Computed values

According to HSE06+D3(BJ), Ti2NbTe6 (C2/m) has a computed band gap of 0.00 eV.
At the hybrid DFT (HSE06) level, the (0 0 1) facet of Li2O (lithium oxide) (P42/mnm) (slab thickness = 10.7 Å) shows a mean distance to the nearest neighbour of 1.833 Å, a distance between the film's outermost nuclei of 9.003 Å and a shortest distance between two atoms of 1.742 Å.
At the PET-MAD-S 1.6 (machine-learned potential) level, Mg2Au4AgAl (R-3m) shows a lowest optical phonon at the zone centre (negative if imaginary) of 41.47 cm⁻¹.
According to hybrid DFT (HSE06), substitutional Sn on the In site (Sn_In) (site 1 of 2) in Au2In2BiSb (P-4m2) (12.5% Sn substitution) has a density of states within about 0.4 eV of the Fermi level of 0.340 states/eV per atom.
According to DFT (LDA), the (1 1 0) facet of chalcopyrite silver indium selenide (slab thickness = 8.6 Å) has an electron affinity of 4.85 eV.
At the DFT (PBEsol) level, a neutral Mo-on-Mn antisite in MoMn2Al (Fm-3m) (32-atom cell, from the pure elements) shows a formation energy of 1.06 eV.
At the HISS+SOC level, the (11-20) facet of VWTaC3 (P3m1) (slab thickness = 4.6 Å) (remark: doubtful: it includes the strain energy of another functional's geometry) shows a surface energy of 3.25 J/m2.
According to DFT (r2SCAN), the (1 0 0) facet of lanthanum ytterbium oxide perovskite (slab thickness = 9.0 Å) (remark: 4f levels left out) has an electron affinity of 1.95 eV.